r2SCAN with spin–orbit coupling run on monoclinic Li₂PbGeSe₂S₂ (C2, monoclinic) finished: valence-band spin splitting = 30 meV, linear-in-k valence-band spin-splitting parameter = 0.15 eV Å, conduction-band spin splitting Δc = 760 meV